HISS gives a vacancy of Zn in InGaZnO4 [P2/m] (with its cations ordered, net spin 1 μB at charge +1 and 0 μB at charge 0) (remark: one charge is never the lowest (negative U); such values missed their lab check) a structural relaxation energy of the q = +1 state from the atomic positions of the q = 0 state of 1.56 eV, a HR factor, q = +1, starting at the q = 0 geometry of 43, an effective phonon energy ħΩ in charge state +1, along the +1/0 configuration coordinate of 33 meV, a structural relaxation energy of the q = 0 state from the atomic positions of the q = +1 state of 1.73 eV, a HR factor, q = 0, starting at the q = +1 geometry of 44 and an effective phonon energy ħΩ in charge state 0, along the +1/0 configuration coordinate of 36 meV.